| formula | symmetry | system | method | N↑ − N↓ in the atom's Voronoi cell [electrons] |
|---|---|---|---|---|
| monoclinic HfO2 | P21/c | Mg on Hf's site next to interstitial Cu, charge 0, spin 1/2, about C1 symmetry, nucleus: Hf with 7 O at 2.00 to 2.28 Å, 3.77 Å from the atom with the most spin | DD-PBE0 on HSE06 geometries | 0.003 |